DFT results

Calculations on Bi4Ba8OF2 [I4/mmm] with r2SCAN+rVV10 yield a volume per atom of 34.9 A^3/atom.